Formula & Symmetry & System & Theory & Remark & Magnetization M [μ_B/atom] \\
\hline
Ba₂BiIrO₆ & Fm3̄m & - & GGA-PBEsol & doubtful & 0.20 \\
MoSe₄V & - & two-dimensional crystal, fixed WMoSe₄ cell & GGA-PBE & - & 0.13 \\
AlFeNiPt & F4̄3m & - & GGA-PBEsol & - & 0.83 \\
Fe2CoPt3Ni2 & Pmm2 & - & AM05 & - & 1.29 \\
BeCo3O4 & I-42m & - & AM05 & not the ground state & 1.08 \\
As₂CrKS₇ & C2 & - & GGA-PBEsol & - & 0.27 \\
Mn₃Se₂ & P4mm & - & GGA-PBEsol & - & 1.17 \\
LuO₆ScTi₂ & P3̄m1 & ε_biax = +2.4% in the (101̄0) plane, all other strains zero & vdW-DF-C09 & - & 0.11 \\